First-principles data

At the HSE06 level, Hf0.25Zr0.75O2:Ti (Pca2₁, Ti on 3.12% of cation sites) (no applied stress, random alloy modelled by one Zr24Hf7TiO64 SQS, single-domain, axis convention: 1 the longest axis, 3 parallel to P on the fluorite-referenced branch) (remark: not checked against measurements) shows a piezoelectric constant e33 of -1.59 C/m², a piezoelectric constant e31 of -2.50 C/m², a piezoelectric constant e32 of -1.96 C/m², a piezoelectric constant e15 of -0.44 C/m² and a piezoelectric constant e24 of 0.58 C/m².
At the r2SCAN level, nitrogen grain-boundary diffusion along the CSL Σ5 (310)[001] symmetric tilt boundary in face-centred cubic iridium (remark: this method missed its lab check) shows an activation energy including any defect formation (along [001]) of 0.89 eV, an activation energy including any defect formation (along [1-30]) of 1.02 eV, an activation energy in the easiest direction minus the bulk's of -1.37 eV and an activation energy in the easiest direction minus the bulk's, plus the segregation energy of -2.89 eV.
At the HSE06 level, N on O's site next to S on O's site in monoclinic HfO2 [P21/c] (charge 0, spin 1/2, on the O site with 4 Hf at a mean 2.20 Å and the O site with 3 Hf at a mean 2.08 Å, about C1 symmetry, nucleus: O with 4 Hf at 2.14 to 2.25 Å, 2.61 Å from the atom with the most spin) (remark: this charge is never the stable one) shows an isotropic ¹⁷O hyperfine coupling a of -8.37 MHz, an axial ¹⁷O hyperfine coupling b (A∥ = a + 2b) of -4.01 MHz, a quadrupole coupling eQVzz/h of ¹⁷O of -0.63 MHz, a field-gradient asymmetry η of 0.63, a net spin on the atom (in its Voronoi cell) of 0.023 electrons and a net s spin on the atom (in its PAW sphere) of 0.001 electrons.
At the r2SCAN molecular dynamics level, the recoil ejection of SiCl from the surface of Si(100)-(2×1), with one Cl on each dimer atom (kick 50° from the outward normal at a random open azimuth to the group SiCl as a whole, which has 3 Si-Si bonds to the surface and whose Si lies 1.94 Å below the highest atom, 1.18 nm² cell at 0 K, one trajectory after a recoil of 8.587 eV) (remark: may be off, as the trajectory didn't conserve energy well) shows an angle of its flight from the normal (as the SiCl2 comes clear) of 40 degrees, a kinetic energy of its lateral motion (as the SiCl2 comes clear) of 0.09 eV, a kinetic energy of its rotation and vibration (as the SiCl2 comes clear) of 0.36 eV, a kinetic energy of the slab (as the SiCl2 comes clear) of 1.39 eV and a largest displacement in the slab (as the SiCl2 comes clear) of 1.94 Å.
According to r2SCAN+rVV10 on rescaled rev-vdW-DF2 geometries, an interstitial nitrogen impurity just beneath the (100) face of rhodium (N adlayer at 5.2 at./nm² (3 at./cell), most weakly held atom buried at its energetically preferred site 2.15–4.3 Å down, rest of the layer still on the surface) (remark: the same calculation in rev-vdW-DF2 missed its lab check on pure metals) has an energy relative to N on the surface of 2.20 eV.
At the LAK on r2SCAN geometries level, an O atom (bonded to 2 In and 1 Ga; 3.48 Å from the defect) at interstitial H (charge +1; as a hydroxyl; nearest metals In at 2.6 Å, In at 2.8 Å, In at 2.8 Å, Ga at 3.3 Å and In at 3.6 Å) in amorphous oxide of In and Ga in the atomic ratio 2:1 (remark: such values missed their lab check; a learned potential made the glass) shows a quadrupole coupling C_Q of ¹⁷O of 4.63 MHz.
At the B3LYP-D4/C-PCM level, TS2 for Si–N bond cleavage in Si(NH2)3–NH2 (silicon nitride cluster model) by OH⁻ in water (1 further explicit water, etchant at 1 mol/L, associative path; at this point: H transfer) shows a Si-N distance (bond to the leaving group) of 1.765 Å and a magnitude of the imaginary frequency of 1030 cm-1.
At the r2SCAN level, W [Pm-3n] (A15 phase, under uniaxial tensile stress along [110]) (remark: past the first instability in r2SCAN) shows a volume change (at 17.5% tensile strain) of 6.4 %, a volume change (at 20% tensile strain) of 7.0 %, a volume change (at 22.5% tensile strain) of 7.6 % and a volume change (at 25% tensile strain) of 8.1 %.
At the r2SCAN on HSE06 geometries level, C_O-Cl_O in monoclinic ZrO2 [P21/c] (charge 0, spin 1/2, on the O site with 4 Zr at a mean 2.21 Å and the O site with 3 Zr at a mean 2.09 Å, about C1 symmetry, nucleus: O with 3 Zr at 2.04 to 2.18 Å, 4.27 Å from the atom with the most spin) (remark: this charge is never the stable one) shows a net spin on the atom (in its Voronoi cell) of 0.015 electrons.
According to harmonic transition-state theory on r2SCAN+rVV10//rev-vdW-DF2, (CH3)3CNH2* → CH3C(CH2)(CH3)NH2* + H* on Ru(0001) at a TMM precoverage of 2.9 nm⁻² (1.02 nm² cell, tmm: trimethylenemethane) (remark: the same calculation in rev-vdW-DF2 missed its lab check on clean surfaces' barriers; may be too fast, as any rise to the separated fragments isn't counted) has a log10 of the forward rate constant in s⁻¹ (200 °C) of 4.2, a log10 of the forward rate constant in s⁻¹ (300 °C) of 5.2, a log10 of the forward rate constant in s⁻¹ (400 °C) of 5.9 and a log10 of the reaction probability per collision from the gas (300 °C, if the layer doesn't block it) of -7.4.
According to r2SCAN ΔSCF on r2SCAN+rVV10 geometries, an N atom (in C12H33N4Zr; bonded to H, 2 C and Zr; donating an H bond to O) of reacted Zr(NEtMe)4 (turned into C12H33N4Zr (with H from the slab, on O)) on OH/NH-terminated β-Si3N4(0001) with 6.0 OH nm⁻² and 6.0 NH nm⁻² (surface concentration Γ = 0.67 nm⁻²) (remark: its lab check passed, but had no case like this; the surface is metastable, as it has a lower form; other products may be lower) has a core-level N 1s binding energy (from the vacuum level of the adsorbate-free surface, calibrated to one measured line) of 405.46 eV, a core-level N 1s binding-energy shift (relative to the substrate's own line) of 2.64 eV, an initial-state part of the N 1s shift (relative to the substrate's own line) of 1.87 eV and a final-state (screening) part of the N 1s shift (relative to the substrate's own line) of 0.77 eV.
According to HISS, N vacancy close to the GaN(0001)/HfO2 interface (6.2 Å into the GaN from interface 2, the N face, (000-1), of GaN against HfO2, total charge +2, reaction: H in the N vacancy → the vacancy + H on a nearby anion) (remark: one path at one site in one model; an end point may not be fully relaxed; a higher saddle may be missing; not checked against measurements) has a forward barrier of 2.50 eV.
According to HSE06//r2SCAN+rVV10, the reaction H(surface) + 1/2 F2(g) → F(surface) + 1/2 H2(g) on diamond(100)-(2×1), with one H on each dimer atom, after replacing 15.8 H per nm² by F (1.01 nm^2 surface supercell) (remark: r2SCAN+rVV10 missed its lab check on metals) has a mean reaction energy (from zero up to this coverage) of -1.68 eV.
At the HSE06 level, an Al atom (bonded to 3 O at 1.76 to 1.86 Å and 1 Al at 2.77 Å; 1.5 Å from the defect's centre; 2.0 Å into the amorphous Al2O3 from the interface) at an O vacancy (charge 0; 2.1 Å into the amorphous Al2O3 from the interface) in a stack of amorphous Al2O3 film on amorphous In3GaZn2O8 (remark: one small model of the interface) shows an intrinsic-atomic-orbital (IAO) charge of Al (ground state) of 0.96 e.
According to r2SCAN, Ni_Ta in Ta4N5 [I4/m] has a Bader charge of Ni of 0.80 e, a magnetic moment of Ni of 0.9 μB, a relaxation volume of -0.6 Å³ and a shortest Ni-N distance of 1.92 Å.
According to PBEsol on HSE06 geometries, Mn on Al's site in wurtzite AlN [P63mc] (charge +1, spin 3/2, about Cs symmetry, nucleus: Al with 4 N at 1.87 to 1.94 Å, 3.13 Å from the atom with the most spin) (remark: the isotropic part lacks core polarization) has an isotropic ²⁷Al hyperfine coupling a of 4.22 MHz and an axial ²⁷Al hyperfine coupling b (A∥ = a + 2b) of 0.85 MHz.
According to detailed balance with unit sticking on optB88-vdW//rev-vdW-DF2, AlCl on Al-terminated Ni2Al3(10-11) (remark: the same calculation in rev-vdW-DF2 missed its lab check on binding energies) has a log10 of the desorption rate constant in s⁻¹ (200 °C) of -6.8, a log10 of the desorption rate constant in s⁻¹ (300 °C) of -2.9 and a log10 of the desorption rate constant in s⁻¹ (400 °C) of -0.2.
At the LC-ωPBE-D3(BJ)/SMD//B3LYP-D4 level, the aqueous cleavage of the Si-N bond of Si(OH)3-NHSiH3 (a cluster model of silicon nitride) by OH⁻ (no further explicit waters, etchant at 1 mol/L, associative path) (remark: this method missed its lab check; with so few waters the separated reactants lie too high, so the etchant seems too reactive) shows a Gibbs energy of the reactant complex relative to the separated reactants (25 °C) of -48.7 kJ/mol, a Gibbs energy of the first transition state relative to the separated reactants (Si-O forms, 25 °C) of 10.4 kJ/mol, a Gibbs energy of the intermediate relative to the separated reactants (adduct, 25 °C) of -32.0 kJ/mol, a Gibbs energy of the second transition state relative to the separated reactants (Si-N breaks and H transfer, 25 °C) of 29.7 kJ/mol and a Gibbs energy of the product complex relative to the separated reactants (25 °C) of -56.8 kJ/mol.
At the HSE06 ΔSCF on r2SCAN+rVV10 geometries level, a surface Zn atom (bonded to H and 3 O; 0.1 Å above the adsorbate-free surface's top heavy atom) beside reacted Si2H6 (split into H4Si2 (on O and Zn) and 2 × H (on Zn)) on pristine wurtzite ZnO(10-10) (surface concentration Γ = 0.75 nm⁻²) (remark: its lab check passed, but had no case like this; other products may be lower) shows a core-level Zn 2p3/2 binding-energy shift (relative to the substrate's own line) of 0.85 eV.
At the r2SCAN molecular dynamics level, the sulfur recoil atom in MoS2 (2H phase, CN = 3 (Mo), 150-atom supercell, T = 0 K, r2SCAN+rVV10 lattice parameters, v₀ ∥ [-0.11 -0.89 1 -0.55], 104° from a bond axis, miss distance 1.1 Å to the S atom 4.7 Å ahead, single MD trajectory, 14.3 eV PKA) shows a potential energy over the perfect crystal's (at 39.93 fs) of 10.00 eV, a potential energy over the perfect crystal's (at 61.12 fs) of 10.36 eV, a potential energy over the perfect crystal's (at 90.46 fs) of 9.76 eV, a potential energy over the perfect crystal's (at 132.38 fs) of 10.76 eV, a potential energy over the perfect crystal's (at 200.55 fs) of 10.70 eV and a potential energy over the perfect crystal's (at 295.64 fs) of 9.40 eV.
At the r2SCAN+rVV10 level, the removal of one surface atom as NH3(g) on GaN(10-10), with one OH on each top Ga and one H on each top N, after adsorbing 6.1 HF per nm² (0.99 nm² cell) (remark: not checked against measurements; a rebuilt layer, which a real surface needn't reach; an upper bound) shows a removal energy (at the easiest site found, with any ligands taken from the surface) of 1.14 eV.
At the r2SCAN level, near-interface C interstitial in nitrided SiO2/4H-SiC on the polar faces (5.6 Å into the amorphous SiO2 from interface 2, the C face, (000-1), of 4H-SiC against nitrided SiO2, bonded to 2 O + 1 Si at charge +2, bonded to 1 O + 2 Si at charge -2, Fermi level at the VBM of 4H-SiC, against graphite) (remark: one site in one model; not checked against measurements) shows a formation energy (charge +1) of 4.03 eV.
According to r2SCAN+rVV10, Mo_4 cluster on the clean m-WO3(001) surface (lowest-lying isomer found, unreacted with the support) (remark: this method missed its lab check; an atom lies within the surface; rests on an intact structure that is metastable against reacting with the surface) has a binding energy per atom against isolated adatoms (positive if bound) of -0.34 eV.
At the PBEsol + transition-state theory with r2SCAN vibrations level, V_W in WSi2 [I4/mmm] (remark: the same calculation in r2SCAN missed its lab check on diffusion in compounds) shows a log10 of the defect's own diffusion coefficient in cm²/s at 300 °C (in the basal plane) of -51.7.